First-principles data

Compound	Symmetry	System	Method	Result
InAl<sub>2</sub>P<sub>3</sub>	I-4m2, no. 119	uniaxial strain ε = +3% along [001]	LDA	energy relative to the unstrained cell 4.640 meV/atom; uniaxial stress, positive in tension 2.361 GPa
Li<sub>2</sub>AgAsS<sub>4</sub>	I-42m, no. 121	biaxial ε<sub>∥</sub> = +1.5%, (100) plane	PBEsol	energy relative to the unstrained cell 1.045 meV/atom; mean in-plane stress, positive in tension 0.554 GPa
silver aluminum sulfide	P3m1, no. 156	biaxial ε<sub>∥</sub> = -2.4%, (11-20) plane	SOGGA	energy relative to the unstrained cell 11.83 meV/atom; mean in-plane stress, positive in tension -4.389 GPa
SiGe	P-6m2, no. 187	+2.4% shear, axes [0001] and [11-20]	GFN1-xTB (tight binding)	energy relative to the unstrained cell 1.306 meV/atom; shear stress 0.755 GPa